Simulation summary

Formula  System  Method  Remark  Result
amorphous HfO2 film surface with an areal OH density of 6.7/nm²  reaction [CH3S]* + Hf(NMe2)4 → NMe2* + [CH3S]Hf(NMe2)3 (Hf(NMe2)4 = tetrakis(dimethylamido)hafnium) at a full inhibitor layer of methanethiol (bound by MeSH + OH* → CH3S* + H2O; 3.3 per nm²), cell footprint 1.19 nm²  rev-vdW-DF2//r2SCAN+rVV10  not checked against measurements; from a constrained structure, not a true saddle; one patch of a glass that a learned potential made; the products lie above the transition state  transition-state energy (relative to the separated reactants) -0.20 eV
amorphous Al2O3 film surface with an areal OH density of 7.2/nm²  reaction AlMe3 → AlMe2* + Me* (AlMe3 = trimethylaluminium) at a full inhibitor layer of acetic acid (bound by AcOH + OH* → C2H3O2* + H2O; 5.4 per nm²), less one molecule per cell,, cell footprint 1.11 nm²  ωB97M-V//r2SCAN+rVV10  not checked against measurements; from a constrained structure, not a true saddle; one patch of a glass that a learned potential made; the reference layer relaxed to a lower form; the slab has a lower form  transition-state energy (relative to the separated reactants) 0.90 eV; activation barrier (from the adsorbed state) 2.43 eV; shift of the transition-state energy by the inhibitor (inhibited less uninhibited surface, each at its best site) 2.18 eV